Within r2SCAN with semicore states, a Zn atom (bonded to 5 O at 2.01 to 2.18 Å) in amorphous In-Zn mixed oxide with a molar In-to-Zn ratio of 1:5 (pristine, quenched model 4) (remark: such values missed their lab check; a learned potential made the glass) is found to have a ⁶⁷Zn NQCC (C_Q) of 16.5 MHz.

Within LAK on r2SCAN geometries, a Zn atom (bonded to 4 O; 3.15 Å from the defect) at interstitial H (charge -1; as H on metal; nearest metals Zn at 1.6 Å, Zn at 2.4 Å, Zn at 2.4 Å, Zn at 2.7 Å and Zn at 3.2 Å) in amorphous In-Zn mixed oxide with a molar In-to-Zn ratio of 1:3 (remark: such values missed their lab check; a learned potential made the glass; usually not the lowest form at this charge; includes a lasting rearrangement of the glass) is found to have a ⁶⁷Zn NQCC (C_Q) of 24.0 MHz.

Within LAK on r2SCAN geometries, a Zn atom (neighbours O at 1.93, 1.95 and 2.03 Å; H at 1.64 Å; nearest metal Zn at 2.58 Å; 1.64 Å from the defect) at interstitial H (charge -1; as H on metal; nearest metals Zn at 1.6 Å, Zn at 1.7 Å, Zn at 3.1 Å, Zn at 3.5 Å and Ga at 3.5 Å) in amorphous Ga-Zn mixed oxide with a molar Ga-to-Zn ratio of 1:5 (remark: such values missed their lab check; a learned potential made the glass; usually not the lowest form at this charge; includes a lasting rearrangement of the glass; the sign means little, as η is near 1) is found to have a ⁶⁷Zn NQCC (C_Q) of 18.2 MHz and an asymmetry parameter η of the electric field gradient tensor of 0.86.

Within HSE06 on r2SCAN geometries, a Zn atom (bonded to 5 O; to 4 O without the defect; 3.74 Å from the defect) at an O vacancy holding one H (charge +1; as H on metal; the missing O was bonded to 1 Ga and 3 Zn; nearest metals Ga at 1.7 Å, Zn at 2.0 Å, Zn at 2.1 Å, Zn at 2.6 Å and Zn at 3.4 Å) in amorphous In-Ga-Zn-O (In:Ga:Zn = 1:3:6) (remark: such values missed their lab check; a learned potential made the glass) is found to have a ⁶⁷Zn NQCC (C_Q) of 14.6 MHz.

A Zn atom (bonded to 4 O at 1.89 to 2.09 Å) in amorphous In-Zn oxide (In:Zn = 1:2) (defect-free, quenched sample 7) was studied in r2SCAN with semicore states (remark: such values missed their lab check; a learned potential made the glass), where its ⁶⁷Zn NQCC (C_Q) equals -29.2 MHz.

A Zn atom (bonded to 4 O at 1.91 to 1.97 Å) in amorphous In-Ga-Zn-O (In:Ga:Zn = 2:1:3) (pristine, quenched model 4) was studied in LAK on r2SCAN geometries (remark: such values missed their lab check; a learned potential made the glass), where its ⁶⁷Zn NQCC (C_Q) equals -20.7 MHz.

A Zn atom (neighbours O at 1.82, 1.95, 2.01 and 2.12 Å; nearest metal Ga at 2.83 Å; 3.87 Å from the defect) at interstitial H (charge +1; as a hydroxyl; nearest metals Zn at 2.5 Å, In at 2.5 Å, Ga at 2.7 Å, In at 2.7 Å and In at 2.9 Å) in amorphous In-Ga-Zn-O (In:Ga:Zn = 2:1:1) was studied in HSE06 on r2SCAN geometries (remark: such values missed their lab check; a learned potential made the glass; includes a lasting rearrangement of the glass), where its ⁶⁷Zn NQCC (C_Q) equals -32.2 MHz and its asymmetry parameter η of the electric field gradient tensor equals 0.57.

A Zn atom (bonded to 4 O; 2.69 Å from the defect) at interstitial H (charge +1; as a hydroxyl; nearest metals Zn at 2.3 Å, Ga at 2.3 Å, Zn at 2.4 Å, Ga at 2.6 Å and Ga at 2.6 Å) in amorphous Ga-Zn mixed oxide with a molar Ga-to-Zn ratio of 1:1 was studied in LAK on r2SCAN geometries (remark: such values missed their lab check; a learned potential made the glass; the sign means little, as η is near 1), where its ⁶⁷Zn NQCC (C_Q) equals 29.2 MHz.